DFT results

Calculations on a Zn atom (bonded to 4 O; 3.11 Å from the defect) at an O vacancy (charge +2; the missing O was bonded to 2 In and 2 Zn; nearest metals In at 2.0 Å, In at 2.2 Å, Zn at 2.6 Å, Zn at 2.9 Å and Zn at 3.1 Å) in a-InGaZnO (In:Ga:Zn = 3:1:1) with HSE06 on r2SCAN geometries (remark: such values missed their lab check; a learned potential made the glass; includes a lasting rearrangement of the glass) yield a ⁶⁷Zn quadrupole coupling constant (C_Q) of -10.6 MHz. With r2SCAN on r2SCAN+rVV10 geometries, we obtain for intact adsorbed SiMe2(NMe2)2 on bare In0.5Ga0.5As(110) (coverage 0.69 per nm²) (remark: the alloy is an ordered stand-in) a vacuum level with the adsorbate relative to that of the adsorbate-free surface of -0.87 eV.